monoclinic hafnium oxide, Mo replacing Hf, charge -2, spin 1, about C1 symmetry, nucleus: O with 3 Hf at 2.07 to 2.12 Å, 2.65 Å from the atom with the most spin; PBEsol on HSE06 geometries (remark: this charge is never the stable one); isotropic ¹⁷O hyperfine coupling a -19.2 MHz; axial ¹⁷O hyperfine coupling b (A∥ = a + 2b) -2.94 MHz; quadrupole coupling eQVzz/h of ¹⁷O 1.09 MHz; net spin on the atom (in its Voronoi cell) 0.059 electrons
quartz (silica) (P3<sub>2</sub>21), Cr replacing Si, charge -1, spin 3/2, about C2 symmetry, nucleus: O with 2 Si at 1.60 to 1.63 Å, 3.62 Å from the atom with the most spin, mean of 2 alike; DFT-HSE06; isotropic ¹⁷O hyperfine coupling a -0.72 MHz; axial ¹⁷O hyperfine coupling b (A∥ = a + 2b) -0.24 MHz; quadrupole coupling eQVzz/h of ¹⁷O -5.59 MHz; field-gradient asymmetry η 0.12; net spin on the atom (in its Voronoi cell) 0.001 electrons; net p spin on the atom (in its PAW sphere) 0.001 electrons